DFT results

## La2AuGe3 in Fmmm
r2SCAN results
plasma energy: 2.71 eV
r.m.s. Fermi speed: 4.47 ×10⁵ m/s
ρ·λ: 34.0 ×10⁻¹⁶ Ω m²
lowest Drude plasma frequency: 2.23 eV
plasma frequency along the direction where it is highest: 2.96 eV
ρλ product along the best axis: 31.5 ×10⁻¹⁶ Ω m²

## Ti4W2In3C3 in C2/c
r2SCAN results
plasma energy: 2.72 eV
r.m.s. Fermi speed: 3.29 ×10⁵ m/s
ρ·λ: 23.9 ×10⁻¹⁶ Ω m²
lowest Drude plasma frequency: 1.76 eV
plasma frequency along the direction where it is highest: 3.14 eV
ρλ product along the best axis: 18.5 ×10⁻¹⁶ Ω m²

## ZrCo4Zn8 in I4/mmm
r2SCAN results
plasma energy: 3.50 eV
r.m.s. Fermi speed: 3.57 ×10⁵ m/s
ρ·λ: 16.2 ×10⁻¹⁶ Ω m²
lowest Drude plasma frequency: 2.82 eV
plasma frequency along the direction where it is highest: 3.79 eV
ρλ product along the best axis: 13.6 ×10⁻¹⁶ Ω m²

## Ca3Au9Al2 in Immm
r2SCAN results
plasma energy: 4.80 eV
r.m.s. Fermi speed: 7.98 ×10⁵ m/s
ρ·λ: 17.9 ×10⁻¹⁶ Ω m²
lowest Drude plasma frequency: 4.26 eV
plasma frequency along the direction where it is highest: 5.41 eV
ρλ product along the best axis: 14.5 ×10⁻¹⁶ Ω m²

## Y4NiZn3 in P4/mmm
r2SCAN results
plasma energy: 3.81 eV
r.m.s. Fermi speed: 4.00 ×10⁵ m/s
ρ·λ: 14.5 ×10⁻¹⁶ Ω m²
lowest Drude plasma frequency: 3.29 eV
plasma frequency along the direction where it is highest: 4.05 eV
ρλ product along the best axis: 13.2 ×10⁻¹⁶ Ω m²

## V2Al5 in P4/mbm
r2SCAN results
plasma energy: 1.73 eV
r.m.s. Fermi speed: 2.42 ×10⁵ m/s
ρ·λ: 44.2 ×10⁻¹⁶ Ω m²
lowest Drude plasma frequency: 1.26 eV
plasma frequency along the direction where it is highest: 1.92 eV
ρλ product along the best axis: 37.7 ×10⁻¹⁶ Ω m²

## LaMnRuC2 in I-4m2
r2SCAN results
plasma energy: 3.62 eV
r.m.s. Fermi speed: 3.90 ×10⁵ m/s
ρ·λ: 16.7 ×10⁻¹⁶ Ω m²
lowest Drude plasma frequency: 2.79 eV
plasma frequency along the direction where it is highest: 3.98 eV
ρλ product along the best axis: 14.2 ×10⁻¹⁶ Ω m²

## YCuAg in P2_1/c
r2SCAN results
plasma energy: 3.06 eV
r.m.s. Fermi speed: 3.17 ×10⁵ m/s
ρ·λ: 18.6 ×10⁻¹⁶ Ω m²
lowest Drude plasma frequency: 2.89 eV
plasma frequency along the direction where it is highest: 3.18 eV
ρλ product along the best axis: 16.7 ×10⁻¹⁶ Ω m²

## Mg2Ga in P-62m
r2SCAN results
plasma energy: 5.45 eV
r.m.s. Fermi speed: 8.54 ×10⁵ m/s
ρ·λ: 15.6 ×10⁻¹⁶ Ω m²
lowest Drude plasma frequency: 3.87 eV
plasma frequency along the direction where it is highest: 7.68 eV
ρλ product along the best axis: 9.31 ×10⁻¹⁶ Ω m²

## MgZrRuIr in F-43m
r2SCAN results
plasma energy: 5.67 eV
r.m.s. Fermi speed: 5.80 ×10⁵ m/s
ρ·λ: 9.36 ×10⁻¹⁶ Ω m²

## Sr3Cu4Al4 in I-43m
r2SCAN results
plasma energy: 2.67 eV
r.m.s. Fermi speed: 2.33 ×10⁵ m/s
ρ·λ: 17.5 ×10⁻¹⁶ Ω m²

## Fr2Cu2Cl5 in Imma
r2SCAN+rVV10 results
plasma energy: 1.38 eV
r.m.s. Fermi speed: 2.89 ×10⁵ m/s
ρ·λ: 95.4 ×10⁻¹⁶ Ω m²
lowest Drude plasma frequency: 0.10 eV
plasma frequency along the direction where it is highest: 1.70 eV
ρλ product along the best axis: 51.8 ×10⁻¹⁶ Ω m²

## Ta2Cr4Ge3C3 in C2/c
r2SCAN results
plasma energy: 1.71 eV
r.m.s. Fermi speed: 1.58 ×10⁵ m/s
ρ·λ: 29.0 ×10⁻¹⁶ Ω m²
lowest Drude plasma frequency: 1.62 eV
plasma frequency along the direction where it is highest: 1.89 eV
ρλ product along the best axis: 25.0 ×10⁻¹⁶ Ω m²

## Ti2Zn5Sn in Pbam
r2SCAN results
plasma energy: 4.00 eV
r.m.s. Fermi speed: 4.79 ×10⁵ m/s
ρ·λ: 17.1 ×10⁻¹⁶ Ω m²
lowest Drude plasma frequency: 3.63 eV
plasma frequency along the direction where it is highest: 4.25 eV
ρλ product along the best axis: 15.4 ×10⁻¹⁶ Ω m²

## Au4InGaSn2 in Imma
r2SCAN results
plasma energy: 8.02 eV
r.m.s. Fermi speed: 11.4 ×10⁵ m/s
ρ·λ: 9.33 ×10⁻¹⁶ Ω m²
lowest Drude plasma frequency: 7.95 eV
plasma frequency along the direction where it is highest: 8.13 eV
ρλ product along the best axis: 9.30 ×10⁻¹⁶ Ω m²

## YScIrCu in F-43m
r2SCAN results
plasma energy: 4.96 eV
r.m.s. Fermi speed: 5.52 ×10⁵ m/s
ρ·λ: 11.3 ×10⁻¹⁶ Ω m²

## Mg2Pd3Sn2 in R3m
r2SCAN results
plasma energy: 5.77 eV
r.m.s. Fermi speed: 7.76 ×10⁵ m/s
ρ·λ: 12.5 ×10⁻¹⁶ Ω m²
lowest Drude plasma frequency: 5.13 eV
plasma frequency along the direction where it is highest: 6.07 eV
ρλ product along the best axis: 11.7 ×10⁻¹⁶ Ω m²

## La3Au2Zn in Cmmm
r2SCAN results
plasma energy: 4.37 eV
r.m.s. Fermi speed: 5.28 ×10⁵ m/s
ρ·λ: 14.6 ×10⁻¹⁶ Ω m²
lowest Drude plasma frequency: 4.10 eV
plasma frequency along the direction where it is highest: 4.64 eV
ρλ product along the best axis: 12.5 ×10⁻¹⁶ Ω m²

## Ba4In3 in R-3m
r2SCAN results
plasma energy: 1.51 eV
r.m.s. Fermi speed: 2.82 ×10⁵ m/s
ρ·λ: 67.0 ×10⁻¹⁶ Ω m²
lowest Drude plasma frequency: 1.31 eV
plasma frequency along the direction where it is highest: 1.60 eV
ρλ product along the best axis: 60.3 ×10⁻¹⁶ Ω m²

## BaOs2P2 in I4/mmm
r2SCAN results
plasma energy: 3.34 eV
r.m.s. Fermi speed: 5.05 ×10⁵ m/s
ρ·λ: 23.4 ×10⁻¹⁶ Ω m²
lowest Drude plasma frequency: 2.11 eV
plasma frequency along the direction where it is highest: 3.80 eV
ρλ product along the best axis: 18.7 ×10⁻¹⁶ Ω m²

## RhGeTe4 in Cmc2_1
r2SCAN+rVV10 results
plasma energy: 2.40 eV
r.m.s. Fermi speed: 4.59 ×10⁵ m/s
ρ·λ: 41.0 ×10⁻¹⁶ Ω m²
lowest Drude plasma frequency: 1.26 eV
plasma frequency along the direction where it is highest: 3.15 eV
ρλ product along the best axis: 24.9 ×10⁻¹⁶ Ω m²

## BaCo2Ga3 in Cmcm
r2SCAN results
plasma energy: 1.76 eV
r.m.s. Fermi speed: 2.04 ×10⁵ m/s
ρ·λ: 35.8 ×10⁻¹⁶ Ω m²
lowest Drude plasma frequency: 1.31 eV
plasma frequency along the direction where it is highest: 2.09 eV
ρλ product along the best axis: 26.4 ×10⁻¹⁶ Ω m²

## Ba3CuAg in C2/m
r2SCAN+rVV10 results
plasma energy: 1.89 eV
r.m.s. Fermi speed: 2.71 ×10⁵ m/s
ρ·λ: 40.6 ×10⁻¹⁶ Ω m²
lowest Drude plasma frequency: 1.50 eV
plasma frequency along the direction where it is highest: 2.16 eV
ρλ product along the best axis: 32.5 ×10⁻¹⁶ Ω m²

## Cu5AuZn6 in Cmmm
r2SCAN results
plasma energy: 8.49 eV
r.m.s. Fermi speed: 12.2 ×10⁵ m/s
ρ·λ: 8.58 ×10⁻¹⁶ Ω m²
lowest Drude plasma frequency: 8.27 eV
plasma frequency along the direction where it is highest: 8.64 eV
ρλ product along the best axis: 8.25 ×10⁻¹⁶ Ω m²

## SrCu2Zn10 in Fmmm
r2SCAN results
plasma energy: 5.79 eV
r.m.s. Fermi speed: 7.18 ×10⁵ m/s
ρ·λ: 11.5 ×10⁻¹⁶ Ω m²
lowest Drude plasma frequency: 5.43 eV
plasma frequency along the direction where it is highest: 6.45 eV
ρλ product along the best axis: 9.90 ×10⁻¹⁶ Ω m²

## Ni4Rh4Ga in I4/mmm
r2SCAN results
plasma energy: 4.46 eV
r.m.s. Fermi speed: 2.76 ×10⁵ m/s
ρ·λ: 8.15 ×10⁻¹⁶ Ω m²
lowest Drude plasma frequency: 4.27 eV
plasma frequency along the direction where it is highest: 4.81 eV
ρλ product along the best axis: 6.79 ×10⁻¹⁶ Ω m²

## LiFe6Ge5 in R-3m
r2SCAN results
plasma energy: 2.19 eV
r.m.s. Fermi speed: 2.41 ×10⁵ m/s
ρ·λ: 27.5 ×10⁻¹⁶ Ω m²
lowest Drude plasma frequency: 1.75 eV
plasma frequency along the direction where it is highest: 2.38 eV
ρλ product along the best axis: 23.5 ×10⁻¹⁶ Ω m²

## Y3Ag4Al2 in C2/m
r2SCAN results
plasma energy: 3.76 eV
r.m.s. Fermi speed: 4.46 ×10⁵ m/s
ρ·λ: 16.7 ×10⁻¹⁶ Ω m²
lowest Drude plasma frequency: 3.21 eV
plasma frequency along the direction where it is highest: 4.30 eV
ρλ product along the best axis: 13.4 ×10⁻¹⁶ Ω m²

## CaCu5In2 in Immm
r2SCAN results
plasma energy: 6.08 eV
r.m.s. Fermi speed: 8.59 ×10⁵ m/s
ρ·λ: 11.8 ×10⁻¹⁶ Ω m²
lowest Drude plasma frequency: 5.92 eV
plasma frequency along the direction where it is highest: 6.38 eV
ρλ product along the best axis: 10.7 ×10⁻¹⁶ Ω m²

## Li6Mg3Tl in P2_1/m
r2SCAN results
plasma energy: 5.18 eV
r.m.s. Fermi speed: 7.59 ×10⁵ m/s
ρ·λ: 14.7 ×10⁻¹⁶ Ω m²
lowest Drude plasma frequency: 4.59 eV
plasma frequency along the direction where it is highest: 5.89 eV
ρλ product along the best axis: 11.5 ×10⁻¹⁶ Ω m²

## Sc5Pd9Si7 in P-6
r2SCAN results
plasma energy: 1.31 eV
r.m.s. Fermi speed: 1.89 ×10⁵ m/s
ρ·λ: 58.8 ×10⁻¹⁶ Ω m²
lowest Drude plasma frequency: 1.19 eV
plasma frequency along the direction where it is highest: 1.54 eV
ρλ product along the best axis: 42.0 ×10⁻¹⁶ Ω m²

## PdZn11In in C2/m
r2SCAN results
plasma energy: 6.76 eV
r.m.s. Fermi speed: 9.67 ×10⁵ m/s
ρ·λ: 11.3 ×10⁻¹⁶ Ω m²
lowest Drude plasma frequency: 6.55 eV
plasma frequency along the direction where it is highest: 6.90 eV
ρλ product along the best axis: 10.9 ×10⁻¹⁶ Ω m²